{"formula": "Pt₂NiCu₅(112̄0)", "sg": "R3m", "case": "d_slab = 6.6 Å", "xc": "DFT-PBEsol", "E_surf [J m-2]": 2.1}
{"formula": "Cr₃Al", "sg": "Pm3̄n", "case": "In replacing Al (In_Al), In doping level: 12.5%", "xc": "SCAN", "electronic density of states near the Fermi level (within about 0.4 eV) [states/eV per atom]": 0.664}